Computed values

SnGeBi2Sb2Te8 (Cm) by PBE+D3(BJ) → energy of mixing from SnGeBi4Te8 and SnGeSb4Te8 in the Cm structure 2.837 meV/atom